Task: estimate the r2SCAN result for N replacing O (site 2 of 2) in NaZnSO4F in #15 (1 of 16 replaced).
Answer: total magnetization of the cell 1 μB and max. atomic spin moment ms 0.530 μB

Task: estimate the PBEsol result for the magnesium hafnium oxide Mg2HfO4 in #12.
Answer: V/N 12.8 Å³/atom

Q: What does PBEsol give for a neutral Hf vacancy in Hf-Ti-Mn-Rh compound HfTiMnRh in #99 (32-atom supercell, elemental reference states)?
A: The formation energy E_f is 3.74 eV.

Task: estimate the r2SCAN result for the (001) surface of GaNbO4 in P2/c (7.4 Å film).
Answer: IP 7.03 eV

Task: estimate the r2SCAN result for the (11-20) facet of InAl2PSb2 in #156 (film 6.4 angstroms in thickness).
Answer: surface energy per unit area 0.55 J m-2

Q: What does WC give for the (110) facet of yttrium scandium aluminum nitride Y2Sc2AlN5 in #12 (film 12.1 angstroms in thickness)?
A: The electron affinity is 1.74 eV.

Task: estimate the HSE06 result for tolovkite (IrSbS) in #198.
Answer: theoretical direct gap Eg,dir 2.352 eV

Task: estimate the r2SCAN+SOC result for the Sr-Mg-Pd-Zn compound SrMgPdZn in #160.
Answer: DOS near EF (about ±0.4 eV) 0.473 states/eV per atom

Q: What does r2SCAN+D3(BJ)-ATM give for the Zr-Au-Ga compound Zr6AuGa in #200?
A: The DOS near EF (about ±0.4 eV) is 0.848 states/eV per atom.

Q: What does r2SCAN+SOC give for Sn replacing Ga (4-fold site) in barium gallium nitride Ba6Ga5N in #167 (1 of 10 replaced) (remark: doubtful: it includes the strain energy of another functional's geometry)?
A: The substitution energy is -0.33 eV.

Task: estimate the PBEsol result for a film with its surfaces parallel to the (110) planes of Hf-Au-Cu compound Hf2Au3Cu (thickness of about 7 Å, with substitution of the outermost Au by Pd).
Answer: DOS near EF (about ±0.2 eV) 0.598 states/eV per atom

Q: What does HSE06 give for neutral antisite Ni on the Pt sublattice in a sheet of platinum nickel oxide Pt3NiO8 (supercell size: 36 atoms)?
A: The electron affinity is 6.40 eV.

Q: What does r2SCAN give for Li replacing Hg in Cd3HgS2Se2 in #160 (1 of 4 replaced)?
A: The substitution energy is -1.04 eV.

Q: What does r2SCAN give for Mn6Co5Ge in Cmmm?
A: The DOS near EF (about ±0.4 eV) is 0.645 states/eV per atom, the near-EF spin polarization is 20.89 %, the Voigt–Reuss–Hill shear modulus is 100.2 GPa, the VRH-averaged elastic modulus E is 227.5 GPa, the max. atomic spin moment ms is 3.290 μB and the Poisson's ratio (Hill) is 0.135.

Q: What does HISS give for the potassium scandium oxide KScO2 in #194?
A: The theoretical max. energy gap near EF is 6.359 eV and the theoretical highest occupied to lowest unoccupied eigenvalue gap is 6.359 eV.

Q: What does PBEsol give for a neutral Zr vacancy in Mg-Zr-Co compound MgZrCo in #63 (supercell size: 36 atoms)?
A: The average outward displacement of the defect's nearest neighbors is -0.149 Å and the largest host-atom relaxation distance is 0.378 Å.